First-principles data

ZnAl2GeN4 [I-42m] was studied in HSE06, where its computed band gap equals 4.20 eV.